Calculated properties

- HfTiGe2 (Pmma): AM05 density of states within about 0.4 eV of the Fermi energy 0.549 states/eV per atom